First-principles data

1. monoclinic MgNiSi2O6 (No. 15): r2SCAN+U density 3.89 g/cm^3, E_hull (compound itself excluded from the hull) 14 meV per atom
2. rhombohedral Sr2ScWO6 (No. 148): r2SCAN+U density 6.42 g/cm^3, E_hull (compound itself excluded from the hull) -23 meV per atom
3. monoclinic AgMnBr4 (No. 14): r2SCAN+rVV10 density 5.02 g/cm^3, E_hull (compound itself excluded from the hull) 21 meV per atom, cohesive energy 2.85 eV atom⁻¹
4. rhombohedral Tl3AsSe3 (No. 160): r2SCAN+rVV10 density 7.63 g/cm^3, E_hull (compound itself excluded from the hull) -24 meV per atom, cohesive energy 2.97 eV atom⁻¹; vs experiment: density 7.7 g/cm³
5. inverse perovskite Ti3InC: DFT (r2SCAN) density 5.93 g/cm^3, E_hull (compound itself excluded from the hull) -10 meV per atom, cohesive energy 5.46 eV atom⁻¹, total density of states (TDOS) at EF 0.63 per eV per atom
6. monoclinic Mg2GaSbN4 (No. 7): r2SCAN+rVV10 density 4.80 g/cm^3, E_hull (compound itself excluded from the hull) 7 meV per atom, cohesive energy 4.21 eV atom⁻¹
7. hexagonal Li4GaGe (No. 191): DFT (r2SCAN) density 3.18 g/cm^3, E_hull (compound itself excluded from the hull) 48 meV per atom, cohesive energy 2.50 eV atom⁻¹, total density of states (TDOS) at EF 0.20 per eV per atom
8. Fe2Co3Ga (P-3m1): DFT (r2SCAN) density 8.68 g/cm^3, E_hull (compound itself excluded from the hull) -5 meV per atom, cohesive energy 4.64 eV atom⁻¹, total density of states (TDOS) at EF 0.19 per eV per atom
9. NiIr16Si15 (Cm): DFT (r2SCAN) density 13.29 g/cm^3, E_hull (compound itself excluded from the hull) 53 meV per atom, cohesive energy 6.55 eV atom⁻¹, total density of states (TDOS) at EF 0.29 per eV per atom
10. LiSn4Se5 (I4/m): r2SCAN+rVV10 density 5.82 g/cm^3, E_hull (compound itself excluded from the hull) 30 meV per atom, cohesive energy 3.49 eV atom⁻¹, total density of states (TDOS) at EF 0.32 per eV per atom
11. tetragonal CaNdNi4P4 (No. 123): DFT (r2SCAN) density 6.25 g/cm^3, E_hull (compound itself excluded from the hull) -1 meV per atom, total density of states (TDOS) at EF 0.35 per eV per atom
12. Nb2AlC MAX phase: r2SCAN+rVV10 density 6.45 g/cm^3, E_hull (compound itself excluded from the hull) 3 meV per atom, cohesive energy 6.85 eV atom⁻¹, total density of states (TDOS) at EF 0.38 per eV per atom; vs experiment: density 6.34 g/cm³ (polycrystal)
13. monoclinic Li5BiO5 (No. 12): DFT (r2SCAN) density 4.64 g/cm^3, E_hull (compound itself excluded from the hull) -1 meV per atom, cohesive energy 3.97 eV atom⁻¹
14. orthorhombic SrCdGeS4 (No. 40): r2SCAN+rVV10 density 3.92 g/cm^3, E_hull (compound itself excluded from the hull) -32 meV per atom, cohesive energy 3.98 eV atom⁻¹; vs experiment: density 3.908 g/cm³ (orthorhombic, X-ray density)
15. Mg2Ge3O8 (P4332): DFT (r2SCAN) density 4.67 g/cm^3, E_hull (compound itself excluded from the hull) 47 meV per atom, cohesive energy 5.09 eV atom⁻¹
16. orthorhombic InIrO4 (No. 65): DFT (r2SCAN) density 8.64 g/cm^3, E_hull (compound itself excluded from the hull) 29 meV per atom, cohesive energy 4.70 eV atom⁻¹